DFT results

At the DFT-r2SCAN level, CuPdPtMn (F-43m) (remark: not the ground state) shows a magnetic moment per atom of 1.14 μB per atom.